First-principles data

Cu5In3O4 (C2/m) by revTPSS (remark: doubtful: it includes the strain energy of another functional's geometry) -> formation energy -0.29 eV per atom
Co14Cr3Pr2 (R-3m) by PBE -> formation energy 0.04 eV per atom
L12 ZnPt3 by PBEsol -> formation energy -0.32 eV per atom
B5N3As2 (Imm2) by r2SCAN -> formation energy -0.27 eV per atom